Relaxed structures from a DFT study of these cases:
- an O vacancy with added H near the interface of amorphous Al2O3 on amorphous InGaZnO4
- an O vacancy near the interface of amorphous Al2O3 on amorphous InGaZnO4

They can include metastable forms and reference structures, such as a clean host or a free molecule. Learned potentials proposed many of the starting structures, and made any amorphous part.

A periodic cell (Al52Ga20In20O157Zn20, charge +2), relaxed in HSE06:
269
Lattice="11 0 0 0 11 0 0 0 25.6374" pbc="T T T"
O 7.567 9.348 0.207
O 0.254 9.972 0.346
In 2.604 3.953 0.474
O 5.754 7.198 0.56
Zn 3.394 0.576 0.652
Zn 6.421 10.677 0.804
Ga 5.699 5.324 1.011
In 3.683 7.582 0.998
O 5.812 3.171 1.108
O 1.522 7.746 1.114
In 9.381 9.003 1.136
O 3.86 5.428 1.231
O 9.143 4.384 1.256
In 0.16 6.161 1.262
Zn 10.736 3.113 1.444
O 10.803 1.191 1.621
O 2.972 2.221 1.642
O 3.383 9.829 1.562
Zn 1.514 9.619 1.841
O 0.909 4.443 2.244
O 5.656 0.246 2.409
Ga 5.98 2.059 2.509
O 9.683 7.245 2.55
O 8.851 10.257 2.707
O 6.486 5.549 2.771
Zn 8.486 5.518 2.856
O 4.431 7.727 3.044
Ga 10.346 0.25 3.115
O 7.577 1.771 3.343
Ga 2.969 2.035 3.455
O 0.433 9.691 3.456
In 4.289 9.885 3.51
O 1.177 6.715 3.642
O 4.788 2.611 3.852
Zn 5.133 4.662 3.948
Ga 10.774 7.883 3.939
Ga 1.448 4.867 3.977
O 2.893 0.349 4.11
Zn 8.933 2.735 4.096
Zn 3.002 7.115 4.218
O 9.357 4.511 4.325
In 6.118 7.359 4.324
In 7.489 10.824 4.273
O 1.804 3.028 4.424
O 3.341 5.183 4.518
O 6.042 9.413 4.524
O 10.252 1.352 4.603
Zn 1.609 10.136 5.014
O 7.949 6.974 5.134
O 3.033 8.829 5.105
O 6.38 4.127 5.404
Ga 5.688 2.434 5.593
Zn 0.276 2.884 5.697
O 10.709 8.114 5.711
O 8.783 10.145 5.785
O 6.738 1.011 5.917
O 0.945 4.943 5.87
In 8.308 5.097 6.013
O 5.118 6.827 6.141
In 2.862 4.104 6.364
O 4.145 2.349 6.578
Zn 0.395 6.578 6.733
In 8.79 8.262 6.723
O 0.964 10.749 6.749
In 9.905 0.514 6.809
In 3.986 8.357 6.912
O 9.78 2.634 7.045
Zn 2.777 0.936 7.099
O 1.575 2.583 7.204
O 4.29 10.454 7.279
O 9.517 6.297 7.397
Zn 5.691 5.533 7.518
O 1.868 7.71 7.594
In 6.531 10.875 7.69
O 7.454 4.526 7.832
O 7.1 8.845 7.865
Ga 0.931 9.297 7.922
O 4.066 4.527 7.992
O 8.502 0.489 8.407
In 8.115 2.638 8.548
O 10.226 8.963 8.517
O 6.114 1.935 8.605
Ga 4.448 2.757 8.552
In 0.297 3.067 8.77
Zn 8.624 5.611 9.04
O 4.281 8.385 9.019
O 3.38 1.222 9.104
Ga 3.982 10.289 9.162
O 2.072 9.818 9.338
O 0.013 1.075 9.369
O 5.986 6.174 9.395
O 9.546 3.897 9.627
Zn 2.38 7.697 9.585
In 6.35 8.232 9.71
O 5.742 10.465 9.847
Zn 1.703 0.565 10.085
O 1.664 3.882 10.067
Ga 10.062 8.027 10.133
O 8.417 7.137 10.259
O 4.568 3.457 10.379
O 0.598 7.082 10.431
In 9.452 0.294 10.462
Ga 4.78 5.312 10.456
Zn 6.134 1.359 10.564
O 8.038 1.827 10.664
O 3.272 6.451 10.772
Ga 2.923 3.016 11.183
O 9.826 9.446 11.367
In 1.372 5.453 11.521
O 2.193 1.429 11.707
In 9.295 3.194 11.68
O 3.391 9.336 11.883
Zn 7.556 6.35 11.984
O 5.918 8.496 11.977
O 5.438 5.958 12.12
Ga 4.248 7.53 12.052
O 5.256 1.24 12.255
O 10.19 1.283 12.37
O 10.829 4.375 12.402
O 7.995 4.57 12.427
Zn 5.005 10.349 12.387
O 2.858 4.274 12.485
Ga 0.945 1.262 13.031
O 8.302 7.758 13.245
Ga 9.828 8.861 13.152
Ga 2.252 9.064 13.322
Zn 4.339 4.883 13.474
O 0.535 8.097 13.491
O 3.213 7.339 13.55
Ga 5.947 2.025 13.726
Ga 6.7 8.456 13.808
O 7.811 2.197 13.872
O 1.377 10.687 13.857
O 5.851 3.817 14.058
Al 0.054 4.115 14.129
Al 7.726 4.079 14.099
O 6.252 10.206 14.075
O 0.835 2.545 14.309
O 1.195 5.411 14.402
O 9.485 9.941 14.596
In 9.21 1.022 14.853
O 9.438 3.975 14.877
Al 0.72 7.009 14.908
O 7.389 5.578 15.063
O 3.103 9.281 15.062
O 5.676 7.614 15.199
O 4.057 5.703 15.334
Al 3.692 7.561 15.344
O 5.27 1.441 15.382
Al 1.872 10.412 15.608
O 10.166 7.208 15.691
Al 6.131 10.925 15.682
O 2.952 3.368 15.792
Al 5.753 5.638 15.843
Al 2.346 5.054 15.936
Al 1.284 2.469 16.108
Al 8.58 6.447 16.081
O 2.031 7.001 16.08
Al 9.742 8.963 16.14
O 7.772 0.247 16.263
O 2.149 0.962 16.269
O 8.091 8.211 16.308
O 0.424 9.618 16.33
O 10.409 1.832 16.375
Al 4.482 2.744 16.398
O 0.554 4.145 16.475
Al 9.744 3.533 16.719
O 5.65 4.068 16.799
O 5.488 9.756 16.793
Al 6.412 8.18 16.922
O 7.988 2.767 17.212
O 8.843 5.101 17.237
O 4.062 7.683 17.299
O 6.596 6.35 17.358
Al 7.207 4.279 17.622
O 2.656 10.13 17.672
Al 7.837 1.127 17.792
O 2.528 5.174 17.767
Al 4.149 9.337 17.835
O 4.188 1.876 17.895
Al 2.603 6.893 18.037
Al 0.911 9.56 18.041
Al 2.548 0.993 18.131
O 1.428 2.448 18.099
Al 1.076 4.273 18.404
O 10.06 9.04 18.42
O 10.174 3.413 18.59
O 1.283 7.942 18.557
O 6.411 0.512 18.655
O 6.712 8.46 18.692
O 9.264 0.78 18.759
Al 10.826 1.753 18.796
O 0.032 5.69 18.802
O 0.768 0.127 18.857
Al 7.146 6.742 19.111
Al 9.406 4.994 19.244
Al 10.613 7.369 19.207
O 7.396 4.682 19.34
Al 5.006 1.443 19.425
O 8.873 6.785 19.356
O 4.538 9.346 19.59
Al 9.432 10.242 19.603
Al 6.351 9.934 19.748
O 3.295 0.803 19.872
O 3.228 6.865 19.874
O 1.856 4.153 20.17
O 5.797 6.318 20.223
O 5.875 2.748 20.379
O 7.946 10.184 20.475
O 0.396 1.799 20.551
Al 4.839 7.759 20.624
Al 0.922 0.058 20.732
Al 6.05 4.572 20.7
O 2.052 9.648 20.726
Al 2.944 5.36 20.842
O 5.512 0.285 20.909
O 0.17 7.381 20.894
O 9.702 4.74 21.022
O 10.393 10.229 21.036
Al 3.712 10.387 20.957
Al 1.935 7.872 21.132
Al 1.315 2.986 21.388
O 6.207 8.707 21.362
O 4.329 4.497 21.566
Al 6.474 1.631 21.689
Al 0.157 5.753 21.823
O 3.675 8.293 21.887
O 1.958 6.222 21.998
O 8.154 2.181 22.131
Al 7.553 9.538 22.065
Al 8.689 3.926 22.195
O 7.091 4.758 22.193
O 2.656 2.348 22.422
O 0.986 0.197 22.546
O 0.593 4.021 22.56
Al 10.52 10.115 22.842
O 3.785 10.876 22.788
Al 4.08 3.284 22.857
O 8.951 9.049 22.948
O 7.033 0.071 23.035
O 5.515 2.23 23.086
Al 2.371 0.809 23.306
O 10.323 6.044 23.337
O 5.149 6.584 23.534
Al 4.143 7.981 23.541
O 0.3 8.666 23.515
Al 6.651 5.789 23.575
Al 8.361 1.25 23.683
Al 5.314 10.863 23.677
Al 9.633 7.573 23.778
O 9.196 3.854 23.904
O 9.858 0.421 24.096
O 7.78 7.072 24.095
Al 10.969 4.253 24.17
O 5.435 9.149 24.156
O 4.038 3.412 24.628
O 2.845 8.177 24.695
O 1.968 0.735 24.985
O 7.507 2.061 25.031
Al 5.644 2.549 25.011
O 6.633 4.704 25.029
Al 6.636 8.101 24.994
Al 1.047 8.444 25.08
O 5.167 0.735 25.242
O 0.148 2.692 25.196
O 1.066 5.122 25.289
Al 0.192 0.857 25.433
Ga 8.203 3.766 25.453
O 10.213 7.572 25.513

A periodic cell (Al52Ga20In20O157Zn20), relaxed in HSE06:
269
Lattice="11 0 0 0 11 0 0 0 25.6374" pbc="T T T"
Ga 8.331 3.876 0.004
O 9.829 5.043 0.058
O 7.56 9.386 0.335
In 2.553 3.903 0.378
O 5.723 7.084 0.466
In 9.554 8.786 0.452
O 1.367 7.74 0.585
Zn 3.602 0.508 0.719
O 10.827 10.377 0.697
Ga 5.66 5.245 1.036
In 3.659 7.519 1.015
O 5.794 3.255 1.101
Zn 6.932 10.962 1.139
O 3.811 5.38 1.25
In 0.141 6.237 1.223
Zn 1.362 9.529 1.4
Zn 10.638 3.341 1.517
O 3.247 9.697 1.512
O 3.102 2.217 1.624
O 0.047 1.51 1.728
O 8.705 3.715 1.871
O 1.035 4.555 2.086
O 5.393 0.343 2.287
Ga 5.529 2.161 2.502
O 9.591 7.126 2.49
O 8.421 10.909 2.487
Ga 10.212 0.253 2.764
O 6.406 5.588 2.813
Zn 8.438 5.501 2.989
O 4.349 7.727 3.026
O 0.219 9.682 3.3
Ga 2.686 2.059 3.393
O 1.118 6.812 3.445
In 4.137 9.916 3.452
Zn 8.687 2.707 3.587
O 6.902 2.074 3.768
Ga 10.647 7.918 3.826
O 4.438 2.767 3.887
Ga 1.422 4.957 3.885
Zn 4.999 4.745 3.955
O 2.721 0.376 4.066
Zn 2.905 7.173 4.209
O 1.54 3.099 4.33
In 6.051 7.411 4.272
In 7.341 10.97 4.287
O 9.963 1.351 4.368
O 5.937 9.475 4.404
O 9.324 4.354 4.46
O 3.216 5.258 4.531
Zn 1.393 10.141 4.859
O 7.869 6.911 5.068
O 2.878 8.882 5.057
Ga 5.651 2.455 5.437
Zn 10.914 3.188 5.523
O 6.135 4.261 5.522
O 10.596 8.089 5.618
O 8.687 10.061 5.596
O 0.871 5.047 5.786
O 6.619 1.011 6.016
In 8.191 5.037 6.017
O 5.026 6.918 6.085
In 2.73 4.044 6.311
In 9.781 0.596 6.406
O 4.099 2.332 6.545
In 8.668 8.24 6.616
Zn 0.28 6.612 6.7
O 0.805 10.752 6.657
In 3.822 8.372 6.868
Zn 2.662 0.976 7.022
O 9.696 2.641 6.993
O 1.419 2.585 7.104
O 4.148 10.446 7.244
Zn 5.56 5.46 7.361
O 9.408 6.333 7.396
O 1.713 7.768 7.58
In 6.378 10.853 7.683
O 7.373 4.473 7.827
O 3.939 4.514 7.939
O 7.061 8.854 7.853
Ga 0.815 9.379 7.906
O 8.455 0.46 8.122
In 8.059 2.57 8.459
Ga 4.385 2.745 8.499
O 10.123 9.07 8.613
O 6.056 1.912 8.659
In 0.237 3.034 8.76
Zn 8.553 5.514 9.027
O 4.154 8.387 8.977
O 3.282 1.215 9.065
Ga 3.858 10.293 9.128
O 5.857 6.162 9.261
O 1.954 9.827 9.341
O 10.953 1.133 9.569
O 9.421 3.778 9.598
Zn 2.27 7.653 9.553
In 6.234 8.177 9.641
O 5.647 10.426 9.789
In 9.362 10.924 9.934
O 1.672 3.909 9.973
Ga 9.984 7.909 10.115
Zn 1.653 0.559 10.163
O 8.334 7.052 10.226
O 4.511 3.461 10.327
Ga 4.692 5.314 10.379
O 0.504 6.959 10.366
Zn 6.115 1.286 10.553
O 8.079 1.472 10.596
O 3.218 6.474 10.765
Ga 2.868 3.039 11.148
O 9.769 9.382 11.28
In 1.242 5.367 11.551
O 2.203 1.442 11.742
In 9.205 2.832 11.669
O 5.89 8.504 11.944
O 3.381 9.375 11.906
O 5.452 5.946 12.028
Zn 7.554 6.256 11.958
Ga 4.222 7.538 12.007
O 10.954 3.726 12.136
O 5.277 1.238 12.263
O 8.145 4.499 12.393
Zn 5.007 10.352 12.4
O 2.875 4.293 12.464
O 10.189 1.177 12.847
Ga 1.014 1.313 13.133
Ga 9.813 8.912 13.068
O 8.307 7.747 13.189
Zn 4.366 4.903 13.444
O 0.572 8.274 13.439
Ga 2.3 9.133 13.389
O 0.633 5.591 13.63
O 3.293 7.348 13.552
Ga 5.962 2.047 13.725
O 7.811 2.194 13.845
Ga 6.701 8.434 13.753
Al 0.022 3.99 13.876
O 5.896 3.853 14.028
O 1.558 10.782 13.991
Al 7.798 4.053 14.063
O 6.271 10.183 14.078
O 1.083 2.674 14.351
O 9.515 9.924 14.549
Al 0.7 6.951 14.646
In 9.328 1.05 14.804
O 9.524 3.885 14.841
O 7.505 5.563 15.038
O 5.779 7.596 15.221
O 3.094 9.207 15.167
O 5.351 1.438 15.405
O 4.173 5.682 15.385
Al 3.67 7.487 15.361
O 10.24 7.208 15.581
Al 1.952 10.432 15.738
Al 6.226 10.916 15.684
Al 5.877 5.652 15.833
O 2.007 6.725 15.761
O 3.106 3.393 15.914
Al 9.861 8.949 15.985
Al 1.413 2.537 16.128
Al 8.685 6.457 16.052
O 7.872 0.263 16.245
Al 2.539 5.048 16.181
O 2.229 1.009 16.373
O 10.568 1.887 16.384
O 8.243 8.221 16.352
O 0.444 9.669 16.436
Al 4.624 2.724 16.465
O 0.748 4.256 16.466
Al 9.878 3.557 16.685
O 5.787 4.064 16.802
O 5.561 9.733 16.794
Al 6.558 8.204 16.912
O 8.126 2.756 17.211
O 8.952 5.11 17.202
O 4.001 7.648 17.329
O 6.707 6.372 17.351
Al 7.338 4.258 17.618
O 2.733 10.146 17.711
Al 7.961 1.114 17.796
Al 4.216 9.308 17.848
O 4.304 1.868 17.959
O 2.646 5.223 17.954
Al 2.635 1.028 18.211
O 1.563 2.552 18.209
Al 0.994 9.569 18.153
Al 2.806 6.884 18.423
Al 1.135 4.339 18.485
O 1.414 7.916 18.544
O 10.291 3.465 18.576
O 6.535 0.504 18.666
O 6.834 8.482 18.683
O 10.258 9.074 18.698
O 9.39 0.814 18.794
Al 10.941 1.812 18.824
O 0.085 5.733 18.797
O 0.899 0.21 18.912
Al 7.25 6.774 19.11
Al 9.475 5.026 19.232
O 7.522 4.647 19.332
Al 10.742 7.397 19.265
O 8.969 6.8 19.39
Al 5.116 1.413 19.482
O 4.636 9.301 19.602
Al 9.563 10.32 19.727
Al 6.454 9.916 19.774
O 3.377 0.794 19.944
O 3.442 6.805 20.09
O 5.945 6.31 20.218
O 5.959 2.725 20.429
O 1.762 4.45 20.456
O 8.049 10.207 20.518
O 0.499 1.917 20.608
Al 6.13 4.555 20.703
Al 4.964 7.725 20.744
Al 1.058 0.188 20.792
O 2.079 9.705 20.782
O 5.594 0.246 20.903
O 0.313 7.311 20.946
O 9.791 4.732 21.015
Al 3.807 10.334 21.035
Al 2.997 5.512 21.186
O 10.514 10.369 21.164
O 6.362 8.7 21.398
Al 1.352 3.084 21.549
O 4.376 4.473 21.593
Al 1.738 8.192 21.703
Al 6.579 1.548 21.756
Al 0.189 5.699 21.808
O 3.786 8.516 21.933
O 8.262 2.128 22.022
Al 8.764 3.851 22.116
Al 7.668 9.619 22.13
O 7.215 4.731 22.18
O 2.053 6.448 22.43
O 2.709 2.405 22.517
O 1.156 0.278 22.602
O 0.626 4.136 22.706
Al 4.196 3.269 22.878
Al 10.745 10.183 22.949
O 3.934 10.964 22.881
O 7.083 0.093 23.027
O 5.248 6.522 23.039
O 9.15 9.105 22.99
O 5.666 2.306 23.106
O 10.33 6.176 23.317
O 0.856 8.63 23.312
Al 2.512 0.849 23.43
Al 6.675 5.746 23.537
Al 4.443 7.965 23.451
Al 8.714 1.68 23.74
O 9.316 3.498 23.791
Al 9.387 7.528 23.773
Al 5.46 10.869 23.796
O 10.076 0.605 24.126
O 7.678 7.133 24.058
O 5.558 9.132 24.185
Al 10.926 4.42 24.33
Al 1.593 7.176 24.311
O 4.13 3.457 24.628
O 3.234 7.709 24.615
Al 5.77 2.581 25.014
O 6.74 4.72 25.02
O 1.325 5.488 24.988
O 2.046 0.671 25.098
O 7.634 2.134 25.113
Al 6.674 8.163 25.162
O 5.294 0.803 25.281
O 0.568 2.935 25.302
Al 0.331 1.053 25.577

A periodic cell (Al52Ga20HIn20O157Zn20, charge +3), relaxed in HSE06:
270
Lattice="11 0 0 0 11 0 0 0 25.6374" pbc="T T T"
O 7.581 9.351 0.186
O 0.225 9.89 0.391
In 2.678 3.961 0.55
O 5.762 7.229 0.584
Zn 3.404 0.53 0.677
Zn 6.417 10.631 0.84
Ga 5.744 5.355 1.027
In 3.675 7.576 1.008
O 5.847 3.17 1.102
O 1.484 7.648 1.078
In 0.105 6.061 1.194
In 9.351 8.917 1.192
O 9.24 4.389 1.25
O 3.904 5.443 1.251
Zn 10.775 3.022 1.525
O 2.987 2.188 1.647
O 3.349 9.761 1.562
O 10.842 1.109 1.681
Zn 1.496 9.515 1.88
O 0.975 4.404 2.197
O 5.549 0.245 2.354
Ga 5.962 2.034 2.501
O 9.701 7.184 2.55
O 8.846 10.199 2.735
O 6.518 5.535 2.777
Zn 8.505 5.493 2.912
O 4.439 7.697 3.057
Ga 10.343 0.185 3.171
O 7.565 1.695 3.311
Ga 2.969 1.997 3.467
O 0.429 9.624 3.482
In 4.28 9.85 3.518
O 1.207 6.673 3.64
O 4.785 2.582 3.853
Zn 5.164 4.631 3.961
Ga 1.474 4.833 3.966
Ga 10.794 7.811 3.955
O 2.877 0.307 4.103
Zn 8.863 2.681 4.147
Zn 3.028 7.071 4.249
O 9.375 4.444 4.337
In 6.133 7.341 4.337
In 7.519 10.789 4.325
O 1.774 2.992 4.397
O 3.364 5.134 4.517
O 6.056 9.396 4.494
O 10.221 1.314 4.629
Zn 1.613 10.09 5.036
O 7.972 6.935 5.124
O 3.046 8.796 5.116
O 6.441 4.059 5.362
Ga 5.687 2.4 5.599
Zn 0.259 2.871 5.692
O 10.719 8.064 5.719
O 8.815 10.117 5.816
O 6.747 0.985 5.93
O 0.957 4.921 5.861
In 8.33 5.063 6.03
O 5.125 6.804 6.144
In 2.859 4.081 6.375
O 4.141 2.33 6.573
In 8.807 8.232 6.743
Zn 0.412 6.544 6.755
O 0.974 10.723 6.759
In 9.922 0.497 6.86
In 3.997 8.338 6.93
O 9.766 2.627 7.049
Zn 2.773 0.918 7.111
O 1.563 2.562 7.198
O 4.293 10.436 7.287
O 9.528 6.265 7.41
Zn 5.694 5.537 7.548
O 1.879 7.688 7.604
In 6.532 10.857 7.713
O 7.442 4.521 7.836
O 7.099 8.821 7.863
Ga 0.94 9.273 7.933
O 4.073 4.512 7.986
O 8.494 0.476 8.427
O 10.23 8.944 8.513
O 6.111 1.925 8.603
In 8.108 2.631 8.556
Ga 4.449 2.748 8.557
In 0.292 3.063 8.77
O 4.288 8.373 9.032
O 3.379 1.213 9.104
Zn 8.616 5.602 9.054
Ga 3.982 10.277 9.173
O 0.003 1.06 9.348
O 2.075 9.806 9.344
O 5.992 6.165 9.416
O 9.54 3.89 9.629
Zn 2.386 7.687 9.595
In 6.359 8.225 9.722
O 5.747 10.459 9.851
Zn 1.695 0.558 10.076
O 1.665 3.882 10.056
Ga 10.064 8.026 10.141
O 8.418 7.137 10.265
O 4.57 3.452 10.382
O 0.601 7.083 10.434
In 9.446 0.298 10.474
Ga 4.787 5.305 10.479
Zn 6.13 1.357 10.568
O 8.03 1.831 10.67
O 3.275 6.444 10.782
Ga 2.921 3.015 11.176
O 9.823 9.449 11.368
In 1.371 5.451 11.516
O 2.181 1.433 11.692
In 9.282 3.201 11.683
O 3.4 9.342 11.876
Zn 7.558 6.359 11.992
O 5.925 8.494 11.982
O 5.436 5.96 12.137
Ga 4.25 7.533 12.055
O 5.252 1.244 12.258
O 10.182 1.29 12.37
O 10.822 4.382 12.393
O 7.987 4.578 12.431
Zn 5.009 10.352 12.392
O 2.851 4.267 12.484
Ga 0.94 1.28 13.021
Ga 9.828 8.873 13.155
O 8.309 7.76 13.258
Ga 2.253 9.078 13.31
Zn 4.328 4.879 13.477
O 3.207 7.356 13.55
O 0.537 8.116 13.485
Ga 5.948 2.033 13.722
Ga 6.706 8.464 13.808
O 1.38 10.704 13.84
O 7.813 2.211 13.874
O 5.845 3.823 14.066
Al 0.048 4.133 14.118
Al 7.718 4.089 14.102
O 6.257 10.214 14.073
O 0.818 2.557 14.305
O 1.192 5.426 14.395
O 9.482 9.954 14.598
In 9.217 1.035 14.847
O 9.437 4.004 14.879
Al 0.724 7.027 14.897
O 7.384 5.586 15.072
O 3.103 9.301 15.059
O 5.675 7.623 15.199
O 4.049 5.719 15.328
Al 3.691 7.579 15.334
O 5.269 1.451 15.38
Al 1.87 10.439 15.581
O 10.176 7.23 15.692
Al 6.137 10.939 15.676
O 2.948 3.384 15.782
Al 5.743 5.654 15.838
Al 2.344 5.069 15.927
Al 1.281 2.49 16.097
Al 8.593 6.463 16.059
O 2.029 7.016 16.077
Al 9.742 8.983 16.147
O 7.775 0.271 16.259
O 2.145 0.983 16.261
O 8.091 8.217 16.307
O 0.431 9.643 16.312
O 10.408 1.853 16.383
Al 4.483 2.762 16.383
O 0.553 4.168 16.474
Al 9.739 3.557 16.709
O 5.64 4.087 16.797
O 5.497 9.771 16.791
Al 6.409 8.187 16.914
O 7.985 2.807 17.203
O 8.849 5.135 17.241
O 4.059 7.703 17.292
O 6.58 6.356 17.367
Al 7.197 4.32 17.61
O 2.662 10.165 17.68
Al 7.834 1.164 17.776
O 2.524 5.191 17.766
Al 4.147 9.359 17.816
O 4.186 1.906 17.889
Al 2.592 6.915 18.005
Al 0.92 9.592 18.015
Al 2.552 1.024 18.117
O 1.43 2.474 18.095
Al 1.066 4.293 18.385
O 10.05 9.068 18.384
O 1.282 7.975 18.536
O 6.404 0.55 18.64
O 10.175 3.442 18.578
O 6.7 8.475 18.689
O 0.76 0.15 18.842
O 9.256 0.816 18.75
Al 10.821 1.777 18.767
O 0.036 5.715 18.819
Al 7.143 6.762 19.109
Al 9.396 5.02 19.213
Al 10.607 7.406 19.174
O 7.396 4.706 19.339
Al 5.009 1.484 19.416
O 8.873 6.812 19.359
O 4.53 9.382 19.577
Al 9.429 10.271 19.574
Al 6.341 9.969 19.705
O 3.284 0.86 19.878
O 3.221 6.888 19.86
O 1.834 4.187 20.184
O 5.798 6.34 20.236
O 5.893 2.774 20.389
O 7.934 10.218 20.441
O 0.391 1.826 20.537
Al 4.833 7.789 20.603
Al 0.929 0.087 20.703
Al 6.056 4.596 20.7
O 2.067 9.682 20.727
Al 2.953 5.382 20.831
O 5.507 0.317 20.897
O 0.192 7.425 20.851
Al 3.717 10.441 20.936
O 9.703 4.734 21
O 10.397 10.254 21.004
Al 1.955 7.892 21.08
Al 1.316 2.999 21.38
O 6.182 8.739 21.352
O 4.326 4.515 21.571
Al 6.465 1.652 21.702
Al 0.169 5.766 21.694
O 3.666 8.271 21.883
O 1.933 6.228 21.978
Al 7.511 9.591 22.019
O 8.177 2.179 22.181
Al 8.689 3.902 22.159
O 7.108 4.764 22.204
O 0.974 0.244 22.526
O 2.624 2.391 22.484
O 0.543 4.035 22.558
Al 10.515 10.176 22.804
O 3.776 10.902 22.778
Al 4.078 3.316 22.879
O 8.911 9.177 22.909
O 6.991 0.093 23.028
O 5.519 2.272 23.091
O 10.162 6.311 23.078
Al 2.357 0.81 23.324
H 9.672 5.581 23.499
Al 4.119 7.975 23.538
Al 6.657 5.816 23.574
O 5.146 6.59 23.575
O 0.232 8.727 23.55
Al 8.341 1.183 23.703
Al 5.286 10.862 23.687
Al 9.559 7.79 23.785
O 9.288 4.097 23.892
O 9.845 0.378 24.112
O 7.767 7.141 24.054
Al 0.104 3.888 24.219
O 5.396 9.158 24.165
O 4.062 3.438 24.652
O 2.815 8.162 24.684
O 1.954 0.663 25.003
O 7.561 2.13 24.992
Al 5.659 2.546 25.017
Al 6.603 8.118 24.987
O 6.708 4.775 25.058
Al 1.033 8.422 25.082
O 5.186 0.743 25.24
O 0.025 2.495 25.234
O 1.048 4.964 25.233
Al 0.176 0.706 25.497
Ga 8.258 3.808 25.454
O 10.157 7.516 25.482
